{"formula": "Cd5Se3Te2", "sg": "Imm2", "case": "-1.6% biaxial strain in the (010) plane", "xc": "r2SCAN", "lowest optical phonon at the zone centre (negative if imaginary) [cm⁻¹]": 30.21}
{"formula": "ordered Ga0.375Al0.625As", "sg": "R3m", "xc": "r2SCAN", "lowest optical phonon at the zone centre (negative if imaginary) [cm⁻¹]": 34.82, "mean lattice thermal conductivity at 300 K [W/(m K)]": 38.72, "lattice thermal conductivity across the c axis at 300 K [W/(m K)]": 44.17, "lattice thermal conductivity along the c axis at 300 K [W/(m K)]": 27.80, "mean lattice thermal conductivity at 300 K with a single isotope of each element [W/(m K)]": 39.25}
{"formula": "HgZn3STe3", "sg": "P3m1", "xc": "MACE-MPA-0 (machine-learned potential)", "lowest optical phonon at the zone centre (negative if imaginary) [cm⁻¹]": 24.71}
{"formula": "Sr2ScSbO6", "sg": "R-3", "xc": "SevenNet-0+D3(BJ) (machine-learned potential)", "lowest optical phonon at the zone centre (negative if imaginary) [cm⁻¹]": 35.90}
{"formula": "MnSnF6", "sg": "Fm-3m", "xc": "PET-OMat-S (machine-learned potential)", "remark": "not the ground state", "lowest optical phonon at the zone centre (negative if imaginary) [cm⁻¹]": -28.87}
{"formula": "SrMg6Al2", "sg": "P4/mmm", "xc": "PBEsol", "lowest optical phonon at the zone centre (negative if imaginary) [cm⁻¹]": 100.5, "resistivity from phonons at 300 K (in the basal plane) [μΩ cm]": 10.22, "resistivity from phonons at 300 K (along c) [μΩ cm]": 11.37, "electron-phonon coupling constant λ": 0.270, "electrons' mean free path at 300 K [nm]": 15.19}
{"formula": "thortveitite-type In2Si2O7", "case": "uniaxially strained by -1% along [001]", "xc": "PET-MAD-S 1.6 (machine-learned potential)", "lowest optical phonon at the zone centre (negative if imaginary) [cm⁻¹]": 106.2}
{"formula": "MoV2C2", "sg": "R-3m", "xc": "PBEsol", "lowest optical phonon at the zone centre (negative if imaginary) [cm⁻¹]": 175.1}
{"formula": "Ba6HfO8", "sg": "Fm-3m", "case": "at 1 GPa", "xc": "r2SCAN", "lowest optical phonon at the zone centre (negative if imaginary) [cm⁻¹]": 26.52, "mean electronic relative permittivity": 3.662, "long-wavelength refractive index (mean over directions)": 1.913, "birefringence (extraordinary less ordinary index)": 0.000}
{"formula": "tetragonal WO3", "sg": "P4/ncc", "case": "uniaxially strained by -3% along [110]", "xc": "HSE06", "lowest optical phonon at the zone centre (negative if imaginary) [cm⁻¹]": -136.2}
{"formula": "WV3C4", "sg": "Amm2", "xc": "r2SCAN", "lowest optical phonon at the zone centre (negative if imaginary) [cm⁻¹]": 110.4}
{"formula": "AgSO4", "sg": "P-1", "xc": "MACE-MPA-0 (machine-learned potential)", "lowest optical phonon at the zone centre (negative if imaginary) [cm⁻¹]": 58.73}
{"formula": "TiVC2", "sg": "P63/mmc", "xc": "PBEsol", "lowest optical phonon at the zone centre (negative if imaginary) [cm⁻¹]": 172.4}
{"formula": "hexagonal InFeO3", "case": "at 12 GPa", "xc": "MACE-MPA-0 (machine-learned potential)", "remark": "not the ground state", "lowest optical phonon at the zone centre (negative if imaginary) [cm⁻¹]": 75.42}
{"formula": "MgZr2Rh", "sg": "P4mm", "case": "uniaxially strained by +0.5% along [110]", "xc": "PET-OMAD-S (machine-learned potential)", "lowest optical phonon at the zone centre (negative if imaginary) [cm⁻¹]": 120.7}
{"formula": "TiPt6Si4", "sg": "P-6m2", "xc": "r2SCAN", "lowest optical phonon at the zone centre (negative if imaginary) [cm⁻¹]": 32.52}
{"formula": "GdOF", "sg": "P4/nmm", "xc": "HSE06", "lowest optical phonon at the zone centre (negative if imaginary) [cm⁻¹]": 87.05}
{"formula": "Zr2ZnIn", "sg": "Pmmm", "xc": "HISS", "lowest optical phonon at the zone centre (negative if imaginary) [cm⁻¹]": 119.1}
{"formula": "Al2NP", "sg": "Pmn21", "case": "at 12 GPa", "xc": "r2SCAN", "lowest optical phonon at the zone centre (negative if imaginary) [cm⁻¹]": 85.76}
{"formula": "Au3AgZn2", "sg": "P4/mmm", "case": "lattice fixed to that of Au3AgCu2", "xc": "MACE-MPA-0 (machine-learned potential)", "lowest optical phonon at the zone centre (negative if imaginary) [cm⁻¹]": 46.75}
{"formula": "AlSnTe3", "sg": "P-31m", "case": "-1% (0001) biaxial strain", "xc": "rVV10", "lowest optical phonon at the zone centre (negative if imaginary) [cm⁻¹]": 19.89}
{"formula": "Pt3Pd2", "sg": "P-3m1", "case": "lattice fixed to that of Pt3Au2", "xc": "SevenNet-l3i5 (machine-learned potential)", "lowest optical phonon at the zone centre (negative if imaginary) [cm⁻¹]": 31.47}
{"formula": "TaTi3CN", "sg": "Cm", "xc": "PBEsol", "lowest optical phonon at the zone centre (negative if imaginary) [cm⁻¹]": 167.3}
{"formula": "GdCuO2", "sg": "P63/mmc", "xc": "r2SCAN", "lowest optical phonon at the zone centre (negative if imaginary) [cm⁻¹]": 28.99}